When IrRhCu$_6$ (P$\bar{6}$m2) (+0.8% biaxial strain in the (0001) plane) is calculated with PET-OMat-S (machine-learned potential), the average in-plane stress (σ$_{xx}$ + σ$_{yy}$)/2 (tensile > 0) is 2.562 GPa.

When Ag$_3$Cu$_2$Cl$_5$ (C2/m) (-1% biaxial strain in the (010) plane) is calculated with GGA-PBEsol (remark: doubtful), the average in-plane stress (σ$_{xx}$ + σ$_{yy}$)/2 (tensile > 0) is -0.379 GPa.

We ran rev-vdW-DF2 on Ge$_2$Sb$_2$Te$_5$ (Cm) (+3% biaxial strain in the (001) plane) and found that its average in-plane stress (σ$_{xx}$ + σ$_{yy}$)/2 (tensile > 0) is 2.211 GPa.

We ran PET-MAD-S 1.6 (machine-learned potential) on InTe$_2$ (P$\bar{3}$m1) (+2% biaxial strain in the (001) plane, other dimensions held) and found that its average in-plane stress (σ$_{xx}$ + σ$_{yy}$)/2 (tensile > 0) is 1.844 GPa.

When WS$_3$ (Pm$\bar{3}$m) (+2.4% biaxial strain in the (111) plane) is calculated with GGA-PBEsol, the average in-plane stress (σ$_{xx}$ + σ$_{yy}$)/2 (tensile > 0) is 2.487 GPa.

We ran GGA-PBE on Ge$_7$Sn (P3m1) (+3% biaxial strain in the (0001) plane) and found that its average in-plane stress (σ$_{xx}$ + σ$_{yy}$)/2 (tensile > 0) is 3.527 GPa.

We ran GGA-PBEsol on fluorite-type Al$_2$Cu (-3% biaxial strain in the (001) plane) (remark: doubtful) and found that its average in-plane stress (σ$_{xx}$ + σ$_{yy}$)/2 (tensile > 0) is -5.939 GPa.

We ran GGA-PBE on LuTiO$_3$Cl (C2/m) (+1.6% biaxial strain in the (010) plane, other dimensions held) and found that its average in-plane stress (σ$_{xx}$ + σ$_{yy}$)/2 (tensile > 0) is 3.008 GPa.

We ran GGA-PBEsol on Sn$_5$SiGe$_6$ (P3m1) (-3% biaxial strain in the (11-20) plane, other dimensions held) and found that its average in-plane stress (σ$_{xx}$ + σ$_{yy}$)/2 (tensile > 0) is -4.376 GPa.

We ran GGA-PBE on Ta2NbAsO10 (Amm2) (+3% biaxial strain in the (001) plane, other dimensions held) and found that its average in-plane stress (σ$_{xx}$ + σ$_{yy}$)/2 (tensile > 0) is 5.494 GPa.

We ran GGA-PBEsol on Ge$_3$Si (P3m1) (-2.25% biaxial strain in the (0001) plane) and found that its average in-plane stress (σ$_{xx}$ + σ$_{yy}$)/2 (tensile > 0) is -4.576 GPa.

When Cs2Sn2Br3I3 (Pmmm) (+1.5% biaxial strain in the (001) plane) is calculated with DFT-LDA, the average in-plane stress (σ$_{xx}$ + σ$_{yy}$)/2 (tensile > 0) is 0.710 GPa.

When Ba$_2$ZrTiO$_6$ (P4mm) (-3.6% biaxial strain in the (001) plane, other dimensions held) is calculated with GGA-PBE, the average in-plane stress (σ$_{xx}$ + σ$_{yy}$)/2 (tensile > 0) is -15.93 GPa.

We ran GGA-PBEsol on Ge$_2$SiN$_4$ (Cc) (-1.5% biaxial strain in the (001) plane) and found that its average in-plane stress (σ$_{xx}$ + σ$_{yy}$)/2 (tensile > 0) is -7.068 GPa.

We ran GGA-PBEsol on Cu$_3$Se$_2$Te (P3m1) (+2% biaxial strain in the (0001) plane) (remark: doubtful) and found that its average in-plane stress (σ$_{xx}$ + σ$_{yy}$)/2 (tensile > 0) is 2.620 GPa.

We ran GGA-PBEsol on hunchunite (Au$_2$Pb) (-2% biaxial strain in the (001) plane) and found that its average in-plane stress (σ$_{xx}$ + σ$_{yy}$)/2 (tensile > 0) is -2.189 GPa.